First-principles data

In3P2Sb in Cmc21 / r²SCAN / hole effective mass m_h* harmonically averaged over directions 0.102 m₀
monoclinic ordered In0.25Al0.75As0.25Sb0.75 in Pm / DD-PBE0+SOC / theoretical largest energy gap near the Fermi level 0.509 eV / theoretical E_gap (HOMO-LUMO) 0.509 eV
trigonal HfPtS6Sn in P3m1, neutral Hf-on-Sn antisite defect, cell size N_atoms = 36 / HSE06+D3(BJ) / theoretical largest energy gap near the Fermi level 0.997 eV / theoretical E_gap (HOMO-LUMO) 0.997 eV
(110)-oriented tetragonal Hf5Ru4V surface in P4/mmm, 4.5 Å thin film / r²SCAN (remark: not the ground state; doubtful) / density of states within about 0.2 eV of the Fermi energy 0.696 states/eV per atom